tetragonal copper mercury lead sulfide Cu$_{2}$HgPbS$_{4}$ [I-42m, no. 121], (001) in-plane biaxial strain of +2%, no out-of-plane cell relaxation by PET-OMat-S (machine-learned potential) => total energy per atom referenced to zero strain 6.769 meV per atom, mean in-plane stress σ$_{∥}$ (positive = tensile) 2.257 GPa
Pt3Pd [Pm-3m] by EAM (force field) => longitudinal acoustic velocity (polycrystalline average) 4.378 km s⁻¹, S-wave velocity of the polycrystalline material 1.825 km s⁻¹, θ$_{D}$ from elastic constants 249.7 K
orthorhombic MgCaSrAsP [Cmc2$_{1}$, no. 36] by PBEsol => directionally averaged hole effective mass (harmonic mean) 0.329 m_e, G$_{H}$ 32.51 GPa, modulus of elasticity (Hill average) 79.24 GPa, frequency of the highest optical mode at Γ in the computed cell 309.5 cm-1, mixing enthalpy with respect to Cmc21 SrCaMgP$_{2}$ and Cmc21 SrCaMgAs$_{2}$ 1.802 meV per atom, Poisson's ratio from the Hill-averaged bulk and shear moduli 0.219
rhombohedral palladium nickel bromide PdNiBr$_{6}$ [R-3, no. 148] by PBEsol+SOC (remark: not the ground state) => density of states N(E) averaged over approximately E$_{F}$ ± 0.2 eV 0.691 states/eV per atom, maximum local spin moment 1.056 μ_B, largest orbital moment magnitude on any atom 0.107 μ_B
ZrTe [P-6m2], -1.5% uniaxial strain along [11-20] by HSE06 (remark: without LO-TO splitting) => highest optical phonon frequency at Γ 213 cm-1
orthorhombic molybdenum lead antimonide Mo$_{2}$Pb$_{3}$Sb [Fmm2, no. 42], at the lattice parameters of Mo$_{2}$Sn$_{3}$Sb by PBEsol => lowest optical-branch frequency at the BZ center (negative for an imaginary mode) 70.83 cm-1
hexagonal Co-Zn-Al compound CoZn$_{2}$Al$_{6}$ [P-62m, no. 189] by HSE06 => computed band-gap energy 0.0 eV
ScTiN [P3m1] by r2SCAN => volume 14 Å³ per atom